Computed values

Crystal & System & Theory & Remark & Result \\
\hline
Cu substituting for Al at the Σ3 (112)[1-10] symmetric tilt grain boundary in NiAl with the CsCl structure & solute coverage of one atom per 0.80 nm² & PBEsol & not checked against measurements & energy of the solute at its most stable segregation site minus that on a substitutional site in bulk NiAl -0.33 eV \\
Al-site Ti at the coincidence interface of NiAl(110) on O-terminated α-quartz SiO$_{2}$(0001) & substituting on the most compressed Al site, one solute atom per 1.74 nm², matched at 15:8 surface cells, rotated by 30°, SiO$_{2}$ strained by 2.9% and 0.8% & r2SCAN & not checked against measurements; an idealized interface, with no sites tried inside the SiO2; the partner has distorted & solute segregation energy, referenced to a substitutional site in bulk NiAl (negative values favour segregation) -0.72 eV \\